Calculated properties

melt-quenched amorphous InGaZnO4 (quench rate 270 K/ps), O atom (bonded to 1 In, 1 Ga and 2 Zn; 3.81 Å from the defect) at interstitial H (charge -1; as a hydroxyl; nearest metals Zn at 2.6 Å, Zn at 2.7 Å, Zn at 2.8 Å, In at 2.9 Å and In at 3.3 Å) by r2SCAN (remark: such values missed their lab check; a learned potential made the glass; metals trap two of the electrons, and in HSE06 such forms are almost never as stable as charge +1; includes a lasting rearrangement of the glass) → oxygen-17 quadrupolar coupling C_Q -2.77 MHz, electric field gradient asymmetry parameter 0.88